## NbMo (Cmmm), (010) surface, 13.8 Å film
PBE results
workfunction: 4.50 eV

## PtPdSi2 (Pmn21), (100) surface, 5.3 Å film
PBE results
workfunction: 4.73 eV